r2SCAN+rVV10 predicts that the (11-20) surface of InNiO3 [R3c] (10.4 Å film) has a maximum local spin moment of 1.051 Bohr magnetons.